Computed values

rev-vdW-DF2 run on H adatom on Si-terminated CoSi₂(111) at an H precoverage of 6.1 nm⁻², 1.49 nm² cell finished: net Bader charge of the adsorbate = -0.63 e, change in work function due to adsorption = 0.07 eV, highest unscaled harmonic adsorbate frequency ω_max = 2013 cm-1